Computed values

crystal  symmetry  case  method  result
Pb2Hg4SSe5  P3m1  -  r2SCAN meta-GGA  cell length a 4.362 Å; c lattice constant 23.20 Å; density 7.137 g/cm^3; mean NN distance 2.716 Å
CuAlSiTe4  I-4  -  MACE-MPA-0 (machine-learned potential)  lowest zone-centre optic mode frequency (negative when imaginary) 59.16 cm⁻¹
HfTaTeSSe2  Pm  -1.2% biaxial strain parallel to (001)  r²SCAN+rVV10  mean density of states in a window of roughly ±0.4 eV centred on EF 0.410 states/eV per atom; strain energy 3.279 meV per atom; ⟨σ∥⟩ (tension positive) -1.911 GPa
PtAu2AgIn2  R3m  at a pressure of 3 GPa  HSE06 hybrid DFT  mean atomic volume 20.8 Å³/atom
Cs2LiYI6  Fm-3m  [110] axis strained by +2%, remaining dimensions unchanged  HSE06 hybrid DFT  mean NN distance 3.260 Å; shortest Y nearest-neighbour distance 3.017 Å; maximum first-shell bond length around yttrium 3.021 Å
InAl2Sb3  Imm2  +1.5% shear, axes [010] and [100]  DFT-LDA  strain energy 0.420 meV per atom; shear stress σs 0.299 GPa
Ta8Ru3In  P4/mmm  -  WC  mean density of states in a window of roughly ±0.4 eV centred on EF 0.869 states/eV per atom
Cr2Se2ClI  Pmm2  -  TM  magnetic moment 1.00 μB per atom